{"compound": "indium tantalum selenide (InTaSe2)", "space_group": "P6_3/mmc", "method": "r2SCAN+rVV10", "V/N [Å³/atom]": 23.4}